First-principles data

Formula	Symmetry	Case	Theory	Remark	Surface energy [J/m²]
Cd14SnTe16	P-42m	(104) surface	r²SCAN+rVV10	may be polar	0.42